DFT results

PET-OMat-S (machine-learned potential) predicts that a (100)-oriented Zn$_{2}$MnN$_{3}$ surface [Cmc2$_{1}$, #36] (d$_{slab}$ = 4.7 Å) (remark: not the ground state) has a surface energy of 1.0 J/m2. GGA-PBEsol predicts that Ti$_{4}$HfN$_{5}$ [Immm, #71] has an elastic Debye temperature of 776.2 K. v2-sregTM predicts that In$_{2}$Ni$_{2}$Ca [I4/mmm, #139] has a density of states within about 0.2 eV of the Fermi level of 0.638 states/eV per atom. HSEsol gives a (001)-oriented AlLuO$_{3}$ perovskite surface (d$_{slab}$ = 7.6 Å) a calculated band gap of 4.8 eV.